With B2GP-PLYP-D3(BJ)//ωB97X-D3(BJ), we obtain for the gas-phase dissociative electron attachment e⁻ + Cu(hfac)(vtms) → Cu(vtms)⁻ (as loosely held pieces) + hfac (hfac: hexafluoroacetylacetonato, vtms: vinyltrimethylsilane) (remark: not checked against measurements) a thermochemical threshold energy at 0 K of 4.59 eV.
With r²SCAN+rVV10, we obtain for pyridine adsorbed on bare monoclinic ZrO2(-111) (undissociated, 0.75 molecules/nm²) an adsorption energy (negative if bound) of -1.41 eV.
Calculations on the reactant complex of the gas-phase oxidative addition Rh(acac)(CO) + HI → RhH(acac)I(CO) (singlet; acac: acetylacetonate) with PBE0-D3(BJ)//ωB97X-D3(BJ) (remark: not checked against measurements) yield an enthalpy at 298 K relative to the separated reactants of -94.8 kJ/mol.
With HSE06-D3(BJ)//r²SCAN+rVV10, we obtain for the etch step (*Si)Si(OH)3 + H2O(g) → *SiH + Si(OH)4(g) (H2O breaking the last Si-Si back bond; once the site has reacted with 2 H2O) on Si(111):H (1 H per top Si) (lateral cell size: 1.15 nm²) (remark: not checked against measurements; may include the relief of strain in an etched pit) a reaction energy (from the separated reactants to the separated products) of -1.22 eV, a reaction energy (from the separated reactants to the adsorbed products, before desorption) of -1.71 eV and a desorption energy of the gaseous product of 0.50 eV.
With r²SCAN+rVV10, we obtain for Ru grown pseudomorphically on Re(0001) a biaxial misfit strain (positive if stretched) (against its own hcp (0001)) of 2.0 %.
With r²SCAN with half a core hole, we obtain for an O atom (of a hydroxyl; neighbours Zn at 2.03 Å (which has 4 O), Zn at 2.11 Å (5 O), In at 2.28 Å (5 O); H at 1.002 Å; 1.0 Å from the defect) at interstitial H (charge +1; as a hydroxyl; nearest metals Zn at 2.4 Å, Zn at 2.5 Å, Zn at 2.7 Å, Ga at 2.9 Å and In at 2.9 Å) in non-crystalline In–Ga–Zn oxide with [In]:[Ga]:[Zn] = 1:3:6 (spectrum broadened by 1 eV, photon energies calibrated using the experimental ZnO peak) (remark: not checked against measurements; a learned potential made the glass) a peak cross-section of the O K-edge absorption (the only peak) of 1.48 Mb.
Calculations on an O atom (bonded to Ru, and to 3 Rh of the surface) of intact adsorbed RuO4 on clean Rh(111) surface (areal coverage of 1.01 per square nanometer) with r²SCAN+rVV10 (remark: partly dissociated, with a bond stretched by over 18%; at best metastable, as a reacted form is lower) yield a bond length O-Ru of 2.05 Å, a shortest bond length O-Rh (to the surface) of 2.06 Å, a longest bond length O-Rh (to the surface) of 2.35 Å and a height above the adsorbate-free surface's top heavy atom of 1.5 Å.
With LAK on r²SCAN geometries, we obtain for a Ga atom (neighbours O at 1.80, 1.85 and 1.88 Å; nearest metal Ga at 2.73 Å; 1.9 Å from the defect) at an O vacancy (charge +1; the missing O was bonded to 2 In and 2 Ga; nearest metals Ga at 1.8 Å, Ga at 1.9 Å, In at 2.2 Å, In at 2.4 Å and Ga at 3.5 Å) in non-crystalline In–Ga–Zn oxide with [In]:[Ga]:[Zn] = 3:2:1 (remark: not checked against measurements; a learned potential made the glass; the isotropic part lacks core polarization; this form is never the stable one in HSE06) an isotropic ⁶⁹Ga hyperfine coupling of 454 MHz, a principal ⁶⁹Ga hyperfine value (smallest in size) of 398 MHz, a principal ⁶⁹Ga hyperfine value (middle in size) of 407 MHz and a principal ⁶⁹Ga hyperfine value (largest in size) of 556 MHz.
With r²SCAN+rVV10, we obtain for a single Mo adatom at an A step (with a square microfacet) of Ru(0001) (remark: this method missed its lab check on barriers; the slab's magnetism may be an artefact) a hopping barrier on the upper terrace of 0.589 eV, a barrier for descending the step by a hop, from its upper edge of 1.031 eV, a Ehrlich-Schwoebel barrier by a hop (descent saddle less terrace saddle) of 0.773 eV, a barrier for descending the step by exchange, from its upper edge of 0.353 eV and a Ehrlich-Schwoebel barrier by exchange (descent saddle less terrace saddle) of 0.095 eV.
Calculations on gaseous Nb(OEt) (name: ethoxoniobium) with B2GP-PLYP-D3(BJ)//ωB97X-D3(BJ) (remark: the singlet is spin-contaminated, so the true gap may differ much) yield an electronic energy of the singlet relative to the quintet of 0.47 eV.
With r²SCAN+rVV10, we obtain for rs-AlN with 12.5 cation% Zn and 4.17 cation% Mo (zero external stress, random alloy modelled by one Al40Zn6Mo2N48 SQS) (remark: this method missed its lab check) an energy relative to the wurtzite phase of 304.8 meV per formula unit.
With r²SCAN on r²SCAN+rVV10 geometries, we obtain for one Ar atom in SiO2 in the amorphous state (at the bottleneck of one simulation cell, within a ring of 7 Si and 7 O, centered 2.08 Å from the nearest atom of the unperturbed glass, shortest contact Ar···O 2.70 Å) (remark: not checked against measurements; a learned potential made the glass) a barrier to permeation (highest point of the easiest path through the glass, relative to the free gas) of 1.21 eV and a barrier to diffusion (highest point of the easiest path through the glass, relative to the lowest site) of 1.26 eV.
With transition-state theory on rev-vdW-DF2//r²SCAN+rVV10, we obtain for the reaction MoO2Cl2 → MoO2Cl* + Cl* at a full inhibitor layer of butylamine (bound by BuNH2 → C4H10N* + ½ H2; 5.9 per nm²) on bare Mo(110) (1.54 nm² cell, gas at 10 Pa) (remark: not checked against measurements; from a constrained structure, not a true saddle; the inhibitors move aside, over an unknown barrier; the rate leaves out the wait in a deeper state, so may be far too fast; the top may be a constrained point on the way into the layer; with estimated vibrations) a log10 of the reverse rate constant in s⁻¹ (400 °C) of -17.1 and a log10 of the reaction probability per collision (400 °C) of -18.6.
With transition-state theory on r²SCAN+rVV10, we obtain for the reaction Si-O + NH3 → Si-NH2 + H-O of one molecule with one Si-O bond in organosilicate glass (SiCOH) with two methyl groups to three Si (modelled as Si27C18O45H54) (at one 1.61 Å bond picked as typical, with the attacked Si bonded to 4 O, and the leaving O to 2 Si at an angle of 145° to the bond) (remark: not checked against measurements; the glass is a bond-switching model; no tunnelling or back reaction) a log10 of the prefactor in s⁻¹ (including the zero-point term, 900 °C) of 11.5.
Calculations on interstitial germanium in 4H-silicon carbide (in the lowest-lying minimum on its diffusion path) with DD-r²SCAN (remark: a rival form or path lies close; not checked against measurements) yield a lowest principal value of the elastic dipole (positive if it expands the crystal) (charge +2, Fermi level at the valence band top) of 19.8 eV, a middle principal value of the elastic dipole (positive if it expands the crystal) (charge +2, Fermi level at the valence band top) of 20.0 eV and a highest principal value of the elastic dipole (positive if it expands the crystal) (charge +2, Fermi level at the valence band top) of 22.7 eV.
Calculations on orthorhombic lutetium tritelluride in No. 63 (r²SCAN meta-GGA geometry, axes labelled b, c, a from longest to shortest) with DFT (r2SCAN) (remark: without dispersion, so weakly bound layers or chains may lie too far apart) yield a product ρλ of resistivity and mean free path (constant mean free path, along a) of 13.9 ×10⁻¹⁶ Ω m², a product ρλ of resistivity and mean free path (constant mean free path, along b) of 3340 ×10⁻¹⁶ Ω m², a product ρλ of resistivity and mean free path (constant mean free path, along c) of 13.8 ×10⁻¹⁶ Ω m² and a product ρλ of resistivity and mean free path (constant mean free path, from the conductivity's mean over directions) of 20.7 ×10⁻¹⁶ Ω m².
With r²SCAN+SOC, we obtain for YZnSn in P63/mmc (r2SCAN structure) a product ρλ of resistivity and mean free path (constant mean free path, along a) of 47.6 ×10⁻¹⁶ Ω m², a product ρλ of resistivity and mean free path (constant mean free path, along c) of 88.2 ×10⁻¹⁶ Ω m² and a product ρλ of resistivity and mean free path (constant mean free path, from the conductivity's mean over directions) of 56.3 ×10⁻¹⁶ Ω m².
Calculations on 2H-WSe2 (space group P63/mmc) with Nb replacing 4.17% of the W atoms (6.7×10²⁰ cm⁻³) (bulk layered host at its undoped r2SCAN+rVV10 lattice constants, regularly spaced neutral dopants, without spin-orbit effects) with LAK on r²SCAN+rVV10 geometries (remark: the same calculation in HSE06 missed its lab check) yield a computed change in the band gap on doping (between the host-like band edges) of -0.042 eV.
Calculations on the gas-phase reaction La(SH)3 → La(SH)2 + SH with a collision-limit estimate on PBE0-D3(BJ) (remark: not checked against measurements) yield a log10 of an upper bound on the high-pressure rate constant in s⁻¹ (200 °C) of -24.6, a log10 of an upper bound on the high-pressure rate constant in s⁻¹ (300 °C) of -17.1 and a log10 of an upper bound on the high-pressure rate constant in s⁻¹ (400 °C) of -11.9.
With HSE06-D3(BJ)//r²SCAN+rVV10, we obtain for the reaction H* + H* → H2(g) (recombinative desorption) at neighbouring atoms of two dimers in one row (Ge-H and Ge-H) on H-covered Si(001)-2×1, with its top layer of Ge (2.36 nm² simulation cell) (remark: not checked against measurements) a reaction energy (to the separated products) of 1.78 eV, a reaction energy (to the adsorbed products, before desorption) of 1.70 eV and a desorption energy of the gaseous product of 0.08 eV.
Calculations on interstitial H (charge 0; as a hydroxyl; nearest metals Ga at 2.1 Å, Ga at 2.5 Å, Ga at 2.6 Å, Ga at 3.0 Å and Ga at 3.0 Å) in Ga2O3 in the amorphous state with HSE06 on r²SCAN geometries (remark: not checked against measurements; a learned potential made the glass; it may ionize in a larger cell; this form is never the stable one in HSE06) yield a standard deviation of the whole ESR pattern from In, Ga and H hyperfine splittings of 107.7 mT, a standard deviation of the whole ESR pattern from In, Ga and H hyperfine splittings (without the nucleus that adds most) of 7.9 mT and a participation ratio of the spin (as a share of a cell of about 180 atoms) of 0.026.
With ωB97M-V//ωB97X-D3(BJ), we obtain for gaseous SiMe3F (name: fluorotrimethylsilane) a C 2p share of the orbital emptied by vertical ionization of 66 %, a Si 3p share of the orbital emptied by vertical ionization of 12 %, a H 1s share of the orbital emptied by vertical ionization of 8 %, a F 2p share of the orbital emptied by vertical ionization of 7 % and a root-mean-square radius of the orbital emptied by vertical ionization of 1.9 Å.
Calculations on a free-standing brookite TiO2(100) slab with 10 cation layers (bare slab, Miller indices for a 9.2 × 5.4 × 5.1 Å cell) with one-shot HSE06 on r²SCAN+rVV10 orbitals and geometries (remark: not checked against measurements) yield a surface energy (mean of both faces) of 0.97 J/m2.
With PBE0-D3(BJ)//ωB97X-D3(BJ), we obtain for the gas-phase ion-pair formation e⁻ + ZnEt(NiPr2) → ZnEt⁻ + NiPr2⁺ (rearranged) + e⁻ (remark: not checked against measurements) a thermochemical threshold energy at 0 K of 7.36 eV.